Simulation summary

r2SCAN predicts that monoclinic SnPd8Mg2 in No. 12 has an optical reflectivity R at 450 nm of 54 %, an optical reflectivity R at 550 nm of 59 %, an optical reflectivity R at 633 nm of 61 % and an optical reflectivity R at 650 nm of 62 %.
r2SCAN predicts that rhombohedral AlZn2IrSc4 in No. 166 has an optical reflectivity R at 450 nm of 44 %, an optical reflectivity R at 550 nm of 52 %, an optical reflectivity R at 633 nm of 54 % and an optical reflectivity R at 650 nm of 54 %.